Calculated properties

Within GGA-PBEsol, In1 Ru2 Y3 [P4/mmm, tetragonal] is found to have a frequency of the lowest Γ-point optical mode (negative values denote imaginary frequencies) of 64.99 1/cm, an ab-plane electron-phonon resistivity at room temperature of 10.76 uOhm cm, a phonon-limited electrical resistivity ρ_c at room temperature of 15.71 uOhm cm, a λ_e-ph of 0.286 and an electron MFP at room temperature of 11.78 nm.
Cl6 Li1 Rb1 Sn1 [P312, trigonal] was studied in r²SCAN, where its frequency of the lowest Γ-point optical mode (negative values denote imaginary frequencies) equals 49.87 1/cm.